Calculated properties

TlInF3 (space group C2/m), (110) surface, 8.4 Å film | HSE (remark: doubtful: it includes the strain energy of another functional's geometry) | surface energy: 0.14 J/m²
LaYCo2 (space group No. 5), iridium dopant on a cobalt site (site 1 of 2), 1 in 14 | GGA-PBEsol (remark: doubtful: it relaxed to a cell whose proportions differ from the given one's by over 8%) | substitution energy: -1.15 eV
titanium monoxide (space group No. 6), sulfur dopant on an oxygen site (site 1 of 9), 1 in 18 | mBEEF (remark: doubtful: it includes the strain energy of another functional's geometry) | substitution energy: 4.88 eV
SrRu2SiP (space group No. 107), manganese dopant on a ruthenium site, 1 in 10 | HSE | density of states within about 0.4 eV of the Fermi level: 0.275 states/eV per atom | spin polarisation near the Fermi level: -9.20 % | net spin moment of the cell: 3.739 μB | largest spin moment on one atom: 3.893 μB
CaLaPd4Ge2 (space group No. 187), tin dopant on a germanium site, 1 in 8 | HISS | density of states within about 0.4 eV of the Fermi level: 0.442 states/eV per atom
Nb2W5C2N5 (space group No. 187), phosphorus dopant on a nitrogen site (site 3 of 3), 6.67% P | r²SCAN | lattice constant a: 2.929 Å | lattice constant c: 20.10 Å | mean distance from the doped site to its 6 nearest neighbours: 2.337 Å | change in volume per atom: 2.032 %
Ni4Au3 (001) surface (space group No. 139), 12.1 Å film | r2SCAN+rVV10 | work function: 5.03 eV
Al2BP2As (space group No. 156) | GGA-PBEsol | elastic constant C13: 50.30 GPa | elastic constant C33: 217.6 GPa | elastic constant C44: 45.69 GPa | Poisson's ratio (Hill average): 0.257 | Vickers hardness (empirical estimate): 8.248 GPa | longitudinal speed of sound in a polycrystal: 7.382 km/s
CdAl4As2P2S (space group Pm) | MS0 | electron effective mass: 0.34 electron masses
CaCu2O2 (space group No. 141), cobalt dopant on a copper site, 12.5% Co | r²SCAN | lattice constant c: 9.221 Å | mean distance from the doped site to its 2 nearest neighbours: 1.813 Å | change in volume per atom: 4.572 %
Mg4Rh3Cu (100) surface (space group No. 139), 8.7 Å film | HSE | computed band gap: 0.00 eV
ZrAgIn2 (space group No. 123), tantalum dopant on a zirconium site, 1 in 8 | r²SCAN (remark: doubtful) | substitution energy: 1.96 eV
Cd3ZnO4 (space group Cmmm), neutral O vacancy (next to 4 Cd and 2 Zn), 32-atom cell, from the pure elements | r2SCAN+D3(BJ)-ATM (remark: doubtful: it includes the strain energy of another functional's geometry) | formation energy: 3.29 eV
Y6SbP2S3 (space group P-1), Se substituting for S (site 2 of 2), 1 in 9 | r2SCAN+D3(BJ) | substitution energy: 0.47 eV
Ni2SnAs (001) surface (space group No. 59), 6.5 Å film | GGA-PBEsol (remark: doubtful) | density of states within about 0.2 eV of the Fermi level: 0.666 states/eV per atom
IrBiS (space group P213), Sn substituting for Bi, 1 in 16 | r²SCAN | lattice constant a: 6.178 Å | mean distance from the doped site to its 4 nearest neighbours: 2.640 Å | change in volume per atom: -0.369 %
CoPt2Ni, (100) film, about 9 Å thick ({110} on the underlying tetragonal axes), with Ru for the outermost Pt | HSE (remark: doubtful) | work function: 4.58 eV
Ba2CaRuO6 (space group Fm-3m) | OFR2 (remark: not the ground state) | density of states within about 0.4 eV of the Fermi level: 0.367 states/eV per atom | spin polarisation near the Fermi level: 78.99 % | largest spin moment on one atom: 1.261 μB
BaAuZn2Si (space group No. 107), aluminum dopant on a zinc site, 1 in 10 | GGA-PBEsol | substitution energy: -0.27 eV
hafnium germanate (space group No. 141) | optB86b-vdW | electron effective mass: 0.46 electron masses
SrMnSn (space group No. 129), neutral tin self-interstitial, 24-atom cell | HSE | computed gap between filled and empty levels: 0.139 eV | net spin moment of the cell: 0.000 μB | largest spin moment on one atom: 4.501 μB
SrNi2Ge2 (space group Fmmm) | HSEsol | volume: 17.3 Å³ per atom
Ga2Al3P3Sb2 (space group Imm2) | TASK (remark: doubtful) | electron effective mass: 0.39 electron masses
Sc3CoIn (10-10) surface (space group No. 194), 11.8 Å film | GGA-PBEsol | density of states within about 0.2 eV of the Fermi level: 0.932 states/eV per atom
MgCd4Zn3S8 (space group Pm), neutral Cd vacancy (site 4 of 4), 32-atom cell, from the pure elements | GGA-PBEsol (remark: doubtful) | formation energy: 3.98 eV
Pt3Ag2 (space group P-3m1) | r2SCAN+SOC | density of states within about 0.2 eV of the Fermi level: 0.703 states/eV per atom
AlSnS2 (11-20) surface (space group No. 166), 5.2 Å film | GGA-PBEsol | surface energy: 0.68 J/m²
Ta3Ru3GeSi2 (space group No. 189) | HSE | density of states within about 0.4 eV of the Fermi level: 0.385 states/eV per atom
Ga8Se3S5 (space group P3m1) | HSE06+D3 | computed widest gap near the Fermi level: 2.250 eV | computed gap between filled and empty levels: 2.250 eV
Li2ReBr6 (space group No. 162), 2D form, 2 layers | vdW-DF2 (remark: not the ground state) | magnetic moment: 0.33 μB per atom
CoAg2Cu (11-20) surface (space group No. 160), 5.4 Å film | r²SCAN (remark: doubtful) | density of states within about 0.2 eV of the Fermi level: 0.475 states/eV per atom | spin polarisation near the Fermi level: -18.18 %
Sr2Ga6Al7Si (space group No. 71), close pair | PET-MAD-S 1.6 (machine-learned potential) | interaction energy of the pair (negative for attraction): 0.226 eV